DFT results

r2SCAN+U run on Fe₅F₁₈ (space group P-31m, trigonal) finished: G = 14 GPa, modulus of elasticity = 35 GPa